First-principles data

Pb27PdTi2O33 (space group P1) / r²SCAN+rVV10 / shear modulus: 20 GPa / modulus of elasticity in tension: 50 GPa
Zr2GaSb3 (zirconium gallium antimonide) (space group P-4m2, No. 115) / PBEsol / E_form: -0.66 eV/atom
Y24Cu7CoO48 (yttrium copper cobalt oxide) (space group P-1, No. 2) / r²SCAN+U (remark: the magnetic order is undecided) / magnetic moment per atom: 0.03 μ_B/atom
(001) intermetallic Zr2CoNi surface (space group Amm2, No. 38) / RPBE / RPBE-calculated hydrogen adsorption energy ΔE_H*: -0.803 eV
Ta5Ga2C3 (space group R-3m), (0001) surface / r2SCAN (remark: on the Ta side of (0001), with the saddle 0.42 eV below the gas) / H2O dissociation barrier starting from the gas-phase molecule at the r2SCAN level: 0.00 eV
CaSiO3 (space group P21/c) / QSGW / minimum direct band gap (QSGW): 9.49 eV
La5RuTe4 (lanthanum ruthenium telluride) (space group C2/m, No. 12), (201) slab / r2SCAN / surface formation energy: 0.56 J m-2
Ag2ZnSiS4 (space group Pmn21) / HSE06 / E_form: -0.61 eV/atom
(102) ordered In0.75Ga0.25Sb surface (space group I-42m, No. 121) / r2SCAN / energy of adsorption of NH3 (r²SCAN meta-GGA): -1.01 eV
Ba6Sn2O (space group P21/c) / r²SCAN+rVV10 / magnetic moment per atom: 0.00 μ_B/atom
Ca2As2O7 (space group P-1) / HSE06 / theoretical band gap Eg: 5.45 eV
SrAl2As2 (strontium aluminum arsenide) (space group P6_3/mmc, No. 194), elements: Al and As / r2SCAN / energy cost of the most favourable interchange of one aluminum atom and one arsenic atom: 3.70 eV
(210) NaCl-type InAs surface / r2SCAN / surface formation energy: 0.50 J m-2 [experiment: InAs (F-43m): surface energy = 0.43 J/m² (single crystal, (110) face, indentation)]
Ta18AgGe11 (tantalum silver germanide) (space group C2, No. 5) / r2SCAN / magnetic moment per atom: 0.00 μ_B/atom
malayaite (CaSnSiO5) / r2SCAN / E_form: -2.75 eV/atom
NaCaLuF6 (space group Imm2) / r2SCAN / theoretical band gap Eg: 7.18 eV